We ran HSE06 on a complex of a gallium atom occupying a magnesium lattice site and a nitrogen atom occupying an oxygen lattice site in rock salt magnesium monoxide (charge +1, spin 1/2, about C2v symmetry, nucleus: Mg with 5 O at 2.04 to 2.13 Å and 1 N at 2.17 Å, 2.17 Å from the atom with the most spin, mean of 4 alike) (remark: the isotropic part lacks core polarization) and found that its isotropic hyperfine constant a(²⁵Mg) is -0.33 MHz and its anisotropic ²⁵Mg hyperfine coupling constant b (A∥ = a + 2b) is -1.01 MHz.
When an ordered alloy with Y substituting for 1 of 16 Mo atoms in molybdenum in Im-3m, No. 229 (neutral Mo15Y supercell, space group Pm-3m, uniaxial tension along [100], transverse stresses relaxed) is calculated with r²SCAN (remark: not checked against measurements; earlier instabilities weren't tested), the ideal tensile strength (ITS, first local maximum in true stress) is 25.5 GPa, the engineering strain corresponding to the ideal tensile strength is 12.5 % and the relative change in theoretical tensile strength σth vs. the pure host is -19.2 %.
When a Zn atom (with a share of the trapped electrons; neighbours O at 1.89 and 1.99 Å; nearest metal Zn at 2.41 Å; 4.13 Å from the defect) at interstitial H (charge -1; as a hydroxyl; nearest metals Ga at 2.4 Å, Ga at 2.6 Å, Zn at 2.6 Å, Zn at 2.8 Å and Zn at 3.0 Å) in gallium zinc oxide (amorphous, 1 Ga per 2 Zn) is calculated with LAK ΔSCF on r2SCAN geometries (remark: not checked against measurements; a learned potential made the glass; metals trap two of the electrons, and in HSE06 such forms are almost never as stable as charge +1; without the cell's charged background, about 0.2 eV higher per unit of positive charge), the EB(Zn 2p) − ⟨EB(Zn 2p, defect-free film)⟩ is 0.27 eV.
When a complex of a carbon atom occupying an aluminum lattice site and a hafnium atom occupying an aluminum lattice site in alpha-aluminum(III) oxide in R-3c, No. 167 (charge +1, spin 1/2, about C3 symmetry, nucleus: Al with 6 O at 1.82 to 2.14 Å, 3.19 Å from the atom with the most spin, mean of 3 alike) is calculated with HSE06 (remark: this charge is never the stable one; the isotropic part lacks core polarization), the principal ²⁷Al hyperfine coupling of smallest magnitude is 10.8 MHz, the intermediate-magnitude principal value of the ²⁷Al hyperfine tensor is 10.9 MHz and the largest-magnitude principal value of the ²⁷Al hyperfine tensor is 14.9 MHz.
We ran PBEsol on HSE06 geometries on a rhodium atom occupying a gallium lattice site in monoclinic indium gallium zinc oxide in P2/m, No. 10 (Ga and Zn ordered in rows, charge -1, spin 1/2, about Cs symmetry, nucleus: Ga with 5 O at 1.92 to 1.98 Å, 3.1 Å from the atom with the most spin) and found that its nuclear quadrupole coupling constant (NQCC) of gallium-69 is -13.1 MHz and its atomic spin population (Voronoi partitioning) is 0.000 electrons.
We ran PBEsol on HSE06 geometries on Te on Si's site next to interstitial F in diamond cubic Si in Fd-3m (charge 0, spin 1/2, about C3v symmetry) (remark: the cell is far too small for this state; sensitive to the k-mesh) and found that its total fluorine spin population is 0.00 electrons, its total silicon spin population is 0.97 electrons and its total tellurium spin population is 0.03 electrons.
We ran HSE06 on a complex of an yttrium atom occupying a hafnium lattice site and hydrogen in an interstitial position in m-hafnium(IV) oxide (total magnetization (μB): 0 for q = 0, 1 for q = -1) (remark: one charge is never the lowest (negative U); from an extrapolated curve; such barriers missed their lab check, and real ones can be far lower) and found that its classical electron-capture energy barrier from the crossing of the configuration-coordinate curves, initial charge 0 is 0.15 eV and its Eb (Marcus), electron capture, q = 0 is 0.17 eV.
We ran RPBE at r2SCAN's lattice on a complex of an aluminum atom occupying a gallium lattice site and a missing gallium atom in wurtzite gallium mononitride (charge -3, C1 symmetry, local vibrational mode: the 2nd highest of 5 found about its light atoms, mostly of atoms other than the defect's Al) (remark: may lie within the host's longitudinal optical band) and found that its vibrational frequency in the harmonic approximation is 743 cm⁻¹.
When the reaction Rh(EtCp)(chd)* → Rh(cyclo[CH2CHCHCHCHCH])(EtCp)* + H* on Rh(100) (chd: 1,3-cyclohexadiene) is calculated with r2SCAN+rVV10//rev-vdW-DF2 (remark: this method puts whole depositions too far uphill; an adsorbate's ring lies on the surface, and has nearly left its metal), the reaction energy with each species adsorbed separately is -3.91 eV.
We ran RPBE-D3//r2SCAN+rVV10 on RuCp2 adsorbed on α-cristobalite SiO2(101) with 4.9 Si-H per nm² (coverage 0.61 per nm², intact) (remark: not checked against measurements) and found that its binding energy to the surface (negative if bound) is -0.45 eV.
When the MoO2(OH)-NHMoO2OH + H3O⁺ acid hydrolysis reaction (aq, Mo–N cleavage, cluster model of oxidized Mo nitride surface) (3 additional explicit water molecules, 1 M etchant, hydrolysis) is calculated with ωB97M-V/SMD//B3LYP-D4 (remark: this method missed its lab check; includes the metal's uptake of water; the metal may hold too few waters; forms with a further bridge, which can be much lower, were left out), the Eel(reactant complex) − Eel(separated reactants) is -100.0 kJ/mol, the electronic barrier to Mo–N bond scission measured from the separated reactants is -66.4 kJ/mol and the relative electronic energy of the product complex (separated reactants set to zero) is -149.8 kJ/mol.
When a regular Hf-O bond near the interface of orthorhombic HfO2(100) on amorphous SiO2 (0.6 Å into the orthorhombic HfO2 from interface 1, total charge 0, reaction: Hf-O + HF → Hf-F + H-O) is calculated with r2SCAN+rVV10 + transition-state theory with a kT/h prefactor (remark: one path at one site in one model; not checked against measurements), the log10(kf/s⁻¹) with zero-point energy correction at 125 °C is 7.2, the log10(kf/s⁻¹) with zero-point energy correction at 400 °C is 9.8, the log10 of the reverse-reaction rate per second with zero-point vibrational energy correction, 125 °C is 6.9 and the log10 of the reverse-reaction rate per second with zero-point vibrational energy correction, 400 °C is 9.6.